Calculated properties

| formula | space group | system | method | remark | result |
|---|---|---|---|---|---|
| one Ru adatom on free-standing monolayer h-BN with a Stone-Wales defect | - | where it lands from above | r2SCAN+rVV10 | the atom heals the defect | Bader charge of Ru -0.35 e; local magnetic moment on the Ru atom from Hirshfeld partitioning 0.00 μB; net spin moment 0.0 μB; r_min(Ru–B) 1.85 Å; r_min(Ru–N) 2.11 Å |
| bulk diffusion of Cu in fcc Rh | - | - | r2SCAN meta-GGA | this method missed its lab check | Cu_Rh–V_Rh pair migration barrier 1.65 eV |
| monoclinic HfO2 | - | substitutional sulfur on the oxygen site adjacent to substitutional titanium on the hafnium site, charge +1, spin 1/2, on the O site with 3 Hf at a mean 2.08 Å, about C1 symmetry, nucleus: O with 3 Hf at 2.12 to 2.24 Å and 1 Ti at 2.45 Å, 2.72 Å from the atom with the most spin | HSE06 hybrid DFT | this charge is never the stable one | isotropic hyperfine interaction with the oxygen-17 nucleus -6.60 MHz; electron–nuclear dipolar coupling constant T for ¹⁷O (A∥ = A_iso + 2T) -4.30 MHz; quadrupolar coupling constant χ of oxygen-17 0.46 MHz; EFG asymmetry parameter η 0.84; Voronoi spin population of the atom 0.026 electrons; s-orbital spin population in the atom's PAW sphere 0.001 electrons |
| amorphous Ga-Zn oxide (Ga:Zn = 1:5) | - | Zn atom (with a share of the trapped electrons; neighbours O at 1.96, 1.97 and 2.04 Å; nearest metal Zn at 2.51 Å; 1.63 Å from the defect) at an O vacancy (charge 0; the missing O was bonded to 1 Ga and 3 Zn; nearest metals Zn at 1.5 Å, Zn at 1.6 Å, Zn at 1.6 Å, Ga at 2.6 Å and Zn at 3.2 Å) | HSE06 on r2SCAN geometries | such values missed their lab check; a learned potential made the glass; the sign means little, as η is near 1 | ⁶⁷Zn quadrupole coupling C_Q (eQV_zz/h) 14.0 MHz; EFG asymmetry parameter η 0.89 |
| clean Si(001)-2×1, strained by +1.5% in its plane | - | neutral S atom on Si's site, 2.44 nm² cell | r2SCAN+rVV10 | its electronic state is in doubt; the reference's carrier lies at the surface, so it depends on that one's depth | average length of the S–host bonds in the fourth atomic layer, in the trough between dimer rows 2.48 Å; mean S–host bond length in the ninth atomic layer 2.47 Å |
| La-doped antipolar orthorhombic Pbca Hf0.25Zr0.75O2 with 12.5% La on the cation sites and 3.12% charge-compensating O vacancies on the O sites | - | stress-free, one quasi-random Zr21Hf7La4O62 cell | HSE06 on r2SCAN+rVV10 geometries | not checked against measurements; the polar phase is strongly distorted | energy of the highest filled state with respect to the polar Pca2_1 phase's, with the anions as the alignment reference -0.13 eV; CBO with respect to the polar Pca21 phase, aligned at the anions 0.04 eV |
| cubic Y2O3 | - | substitutional calcium on the yttrium site adjacent to a hydrogen interstitial, charge 0, on the Y site with 6 O at 2.28 Å, atom: O with 1 H at 0.99 Å, 3 Y at 2.34 to 2.62 Å, 1 Ca at 2.45 Å and 1 O at 2.80 Å, 1.0 Å from the defect | PBEsol ΔSCF on r2SCAN geometries | such values missed their lab check | O 1s core-level shift relative to the perfect crystal 2.24 eV |
| the aqueous oxidation of the Si-H bond of SiH2(SiH3)-H (a cluster model of silicon) by H2O2 with F⁻ | - | 3 further explicit waters, etchant at 1 mol/L, its parts already together, multistep oxidation | LC-ωPBE-D3(BJ)/SMD//B3LYP-D4 | this method missed its lab check; the change with temperature is unreliable | log10 of the per-bond transition state theory rate in s⁻¹ at 80 °C with 1 M preformed etchant complex -10.1 |
| CoTi | Pm-3m | neutral Co vacancy, removed Co referred to the pure element | r2SCAN meta-GGA | not checked against measurements; run without spin, though r2SCAN and PBEsol would make the crystal ferromagnetic | defect formation enthalpy ΔH_f 0.80 eV |
| amorphous In2O3 | - | O atom (bonded to 4 In at 2.11 to 2.27 Å), defect-free, quenched sample 7 | HSE06 on r2SCAN geometries | such values missed their lab check; a learned potential made the glass; the sign means little, as η is near 1 | C_Q (e²qQ/h) of ¹⁷O 2.54 MHz |
| vitreous ZrSiO4 | - | reaction Si-O + H2 → Si-H + H-O of one molecule with one Si-O bond, lowest found in a search over such bonds | r2SCAN+rVV10 | barely checked against measurements; a learned potential made the glass; probably about 0.2 eV too low, to judge by coupled cluster on molecules; the search is unsure in glasses with a metal; the attacked bond doesn't fully break | reaction barrier measured from the free molecule and the empty glass 1.34 eV |
| amorphous In-Ga-Zn oxide (In:Ga:Zn = 5:1:3) | - | In atom (bonded to 5 O; 3.61 Å from the defect) at an O vacancy with one H 2.5 Å away (charge -1; as H on metal; the missing O was bonded to 3 In and 1 Zn; the metals nearest to the vacant site are In at 1.6 Å, In at 1.8 Å, Zn at 2.7 Å, In at 2.7 Å and In at 3.3 Å) | HSE06 on r2SCAN geometries | such values missed their lab check, which had only other elements; a learned potential made the glass; metals trap two of the electrons, and in HSE06 such forms are almost never as stable as charge +1 | ¹¹⁵In NQCC (C_Q) 428 MHz |
| AlH3(ads) → AlH2(ads) + H(ads) on RuAl(110) with mixed Al/Ru termination | - | - | optB88-vdW//rev-vdW-DF2 | the same calculation in rev-vdW-DF2 missed its lab check; the top lies below the separated reactants or products | activation energy from the adsorbed reactant 0.04 eV; apparent activation energy relative to the gas-phase reactant -3.66 eV |
| CrF3(01-12) at its fivefold site | - | reaction CrCl* + F* + HCl(g) → CrCl2* + HF(g) at a top Cr atom (originally bonded to 5 F), 1.27 nm² cell | ωB97M-V//r2SCAN+rVV10 | not checked against measurements; a state may be metastable | reaction energy ΔE for taking up the ligand 0.23 eV |
| amorphous oxide with a metal composition of In:Ga:Zn = 3:1:1 | - | O atom (bonded to 1 In and 2 Ga at 1.87 to 2.16 Å), defect-free, quenched sample 8 | HSE06 on r2SCAN geometries | such values missed their lab check; a learned potential made the glass | C_Q (e²qQ/h) of ¹⁷O 5.42 MHz |
| w-AlN | - | substitutional silicon on the aluminum site adjacent to substitutional zirconium on the aluminum site, charge 0, spin 1, about C1 symmetry, nucleus: Al with 4 N at 1.89 to 1.94 Å, 2.8 Å from the atom with the most spin | r2SCAN on HSE06 geometries | the isotropic part lacks core polarization | isotropic component of the aluminum-27 hyperfine interaction -1.46 MHz; ²⁷Al dipolar hyperfine coupling b (A_∥ = a_iso + 2b) 2.12 MHz |
| Ni5Al3 | Cmmm | randomly placed Al vacancies, 6.2 per 100 lattice sites, or 17% of the Al sites, begun with parallel moments | LDA on PBEsol geometries | - | electronic density of states at the Fermi energy, N(E_F) 0.38 states/(eV atom) |
| clean silicon (111)-2×2 surface with adatoms | - | reaction Si3H8(g) → Si2H5* + SiH3* (dissociative adsorption; Si2H5 goes to the Si adatom and SiH3 to the Si rest atom) at an adatom and the nearest rest atom (bare Si and bare Si), 1.54 nm² cell | rev-vdW-DF2//r2SCAN+rVV10 | r2SCAN+rVV10 missed its lab check on barriers | transition-state energy above the adsorbed reactants 0.48 eV; E_TS relative to the separated reactants -0.08 eV; E_a,rev 1.96 eV; overall energy barrier (largest rise from any state to a subsequent one) 0.48 eV |
| CH3OH* → CH3* + OH* on ruthenium(0001) with a preadsorbed cymene layer of 0.6 molecules per nm² | - | 1.59 nm² cell, cymene: p-cymene | harmonic transition-state theory on optB88-vdW//rev-vdW-DF2 | the same calculation in rev-vdW-DF2 missed its lab check on clean surfaces' barriers | log₁₀ of the forward rate constant k_f (s⁻¹) at 200 °C -3.7; log₁₀ of the forward rate constant k_f (s⁻¹) at 300 °C -0.6; log₁₀ of the forward rate constant k_f (s⁻¹) at 400 °C 1.6; log10(k_rev/s⁻¹) at 300 °C, per site at unit coverages -7.9; common logarithm of the reaction probability per surface collision from the gas phase at 300 °C, layer blocking not included -10.9 |
| SiH3N(CH3)2 adsorbed on Si-terminated tetragonal MoSi2(112) precovered with 4.0 PF3 per nm² | - | 1.24 nm² cell | rev-vdW-DF2 | this method missed its lab check on clean surfaces; the surface itself rearranges; the layer rearranges into a lower form than its reference; an adsorbed state may be short-lived; the layer has a lower arrangement that the search missed; the search may have missed a lower arrangement of the layer; it binds differently on the clean surface | E_ads − E_ads(clean surface), positive if weaker 0.80 eV |
| 2H-MoSe2 | - | substitutional manganese on the molybdenum site | HSE06 hybrid DFT | this method missed its lab check | highest stable charge state 1 e |
| 2H-WSe2 | - | substitutional oxygen on the selenium site adjacent to a hydrogen interstitial, 2H polytype, at the measured lattice, charge 0, C3v symmetry, local vibrational mode: the 3rd highest of 4 | DFT (PBEsol) | - | ω_harm (72-site cell, 1 k-point) 435 cm-1 |
| zinc-blende GaSb | F-43m, cubic | substitutional beryllium on the gallium site adjacent to substitutional tellurium on the antimony site, charge 0, C3v symmetry, local vibrational mode: the 2nd highest of 2 | RPBE at r2SCAN's lattice | - | ω_harm (64-site cell, 1 k-point) 387 cm-1 |
| GaN(0001) partially Cl-terminated, 3 Cl to every 4 top-layer Ga | - | one impact of a neutral 15 eV Ar atom, incident along the normal, aimed at a point 0.1 Å from the middle of the widest gap between the top atoms, on a line that passes 0.89 Å from Ga 0.1 Å below the top and 0.96 Å from N 0.7 Å below the top, slab at 0 K | r2SCAN molecular dynamics | one trajectory, not a mean | energy of the most energetic Cl recoil in the target 1.35 eV |
| Co | Fm-3m, cubic | pair of substitutional titanium (replacing cobalt) and interstitial oxygen atoms, 108-site supercell, 1.83 Å apart, sharing 3 host neighbours, O beside 3 Co | PBEsol on rescaled r2SCAN geometries | not checked against measurements | binding energy E_b (positive values indicate an attractive interaction) -0.083 eV |
| Rh interstitial in hydrogenated amorphous silicon carbonitride (a-SiCN:H, 21 at.% H) | - | charge -1, Fermi level at mid-gap, mean over cells' lowest sites | r2SCAN+rVV10 on r2SCAN geometries | not checked against measurements; the glass is a bond-switching model; the guest binds to a flaw of the glass in some cells | solution energy referenced to bulk Rh -1.01 eV; solution energy relative to an isolated Rh atom -6.79 eV |
| TiO2 | I41/amd, tetragonal | anatase structure, in shear on (011) along [100], other stresses relaxed | r2SCAN meta-GGA | - | change in volume when sheared to 14.9% strain -0.5 %; change in volume when sheared to 15.3% strain -0.7 %; change in volume when sheared to 15.8% strain -5.9 %; change in volume when sheared to 17.5% strain -6.3 % |
| bare (110)-oriented NiAl surface | - | ordered monolayer of the thiol C6HF5S (R-SH → RS* + ½ H2, R = pentafluorophenyl) | optB88-vdW on rev-vdW-DF2 geometries | this kind of calculation missed its lab check | energetically most favorable coverage on a per-molecule basis (out of 2.89, 3.46 and 4.33) 3.46 molecules/nm² |
| bare WC(0001), ending in W | - | ordered monolayer of the thiol C12H26S (R-SH → RS* + ½ H2, R = dodecyl), 4.55 molecules per nm², 1 per cell | rev-vdW-DF2 | not checked against measurements | SAM formation energy per molecule vs the unfunctionalized surface and gas-phase precursor (negative if exothermic) -3.46 eV; SAM formation energy per area vs the unfunctionalized surface and gas-phase precursor (favorable when negative) -15.7 eV/nm²; bare-surface work function Φ_0 5.12 eV |
| amorphous In-Ga mixed oxide with a molar In-to-Ga ratio of 3:1 | - | O vacancy (charge +1; the missing O was bonded to 2 In and 1 Ga; nearest metals Ga at 1.7 Å, In at 2.3 Å, In at 2.4 Å, In at 3.1 Å and Ga at 3.5 Å) | HSE06 on r2SCAN geometries | not checked against measurements; a learned potential made the glass; this form is never the stable one in HSE06 | overall ESR hyperfine broadening from In, Ga and H nuclei (standard deviation σ) 72.1 mT; standard deviation of the full EPR spectrum due to In, Ga and H hyperfine splittings excluding the largest-contributing nucleus 17.3 mT; normalized participation ratio of the spin density (~180-atom cell) 0.034 |
| w-ZnO:Ca with Ca at 16.7% of cation sites | - | stress-free, one quasi-random Zn40Ca8O48 cell, lowest unconstrained path found for polarization reversal in 48 formula units | DFT (PBEsol) | not checked against measurements | ferroelectric switching energy barrier 44.9 meV per formula unit |
| RhSi | Pnma, orthorhombic | substitutional nickel on the rhodium site, rich limits set by the pure elements or spontaneous vacancies, ignoring other compounds | PBEsol on r2SCAN geometries | not checked against measurements | dissolution energy of Ni from bulk Ni (Rh-rich) 0.72 eV; dissolution energy of Ni from bulk Ni (Si-rich) -1.05 eV |